Q: What does PBEsol give for TiPdSi2 (space group P4/mmm, tetragonal)?
A: The lattice constant a is 3.974 Å and the lattice constant c is 3.502 Å.

Task: estimate the PBEsol result for Se replacing Te in Pd2MnTe4 (space group I4_1/amd, tetragonal) (sublattice concentration 1/16).
Answer: lattice constant a 7.799 Å, lattice constant c 11.02 Å, mean distance from the doped site to its 4 nearest neighbours 2.536 Å and change in volume per atom -1.189 %

Q: What does r2SCAN give for In replacing Ge (site 4 of 4) in Sn5Ge7 (space group P2, monoclinic) (sublattice concentration 1/14)?
A: The lattice constant a is 6.051 Å, the lattice constant b is 6.074 Å, the lattice constant c is 9.704 Å, the mean distance from the doped site to its 4 nearest neighbours is 2.700 Å and the change in volume per atom is 1.763 %.

Q: What does r2SCAN give for W16Ge4GaSi27 (space group I4mm, tetragonal)?
A: The lattice constant a is 9.123 Å and the lattice constant c is 15.76 Å.

Task: estimate the r2SCAN result for BaSrTe2 (space group P4/mmm, tetragonal).
Answer: lattice constant a 4.880 Å and lattice constant c 6.900 Å

Q: What does r2SCAN give for N replacing Si in BaSi2 (space group P4_332, cubic) (dopant: N, 3.12%)?
A: The lattice constant a is 6.702 Å, the mean distance from the doped site to its 3 nearest neighbours is 2.001 Å and the change in volume per atom is -1.698 %.

Task: estimate the r2SCAN result for Cr substituting for Ti in L12 TiPt3 (space group Pm-3m) (1 in 8).
Answer: lattice constant a 3.919 Å, mean distance from the doped site to its 12 nearest neighbours 2.794 Å and change in volume per atom -0.138 %

Q: What does r2SCAN give for Y2Pd5Si2 (space group P4/mmm, tetragonal)?
A: The lattice constant a is 4.135 Å and the lattice constant c is 8.974 Å.

Task: estimate the PBEsol result for Te replacing At in CaHOAt (space group C2/m, monoclinic) (sublattice concentration 1/8).
Answer: lattice constant a 12.44 Å, lattice constant b 4.018 Å, lattice constant c 7.261 Å, mean distance from the doped site to its 2 nearest neighbours 2.897 Å and change in volume per atom -0.647 %

Task: estimate the r2SCAN result for Hg2Zn3S4Te (space group Cm).
Answer: lattice constant a 7.012 Å, lattice constant b 4.072 Å, lattice constant c 16.89 Å, density 5.930 g/cm³, mean distance to the nearest neighbour 2.431 Å and mean distance from S to its 4 nearest neighbours 2.477 Å

Task: estimate the r2SCAN result for Zn replacing Cu in PtPd6Cu (space group P4/mmm, tetragonal) (sublattice concentration 1/4).
Answer: lattice constant a 3.874 Å, lattice constant c 7.785 Å, mean distance from the doped site to its 12 nearest neighbours 2.722 Å and change in volume per atom 0.298 %

Q: What does r2SCAN give for Al replacing Ga (site 1 of 2) in Ti8Ga4CN3 (space group P-3m1, trigonal) (dopant: Al, 25%)?
A: The lattice constant a is 3.016 Å, the lattice constant c is 26.71 Å, the mean distance from the doped site to its 12 nearest neighbours is 2.920 Å and the change in volume per atom is 0.309 %.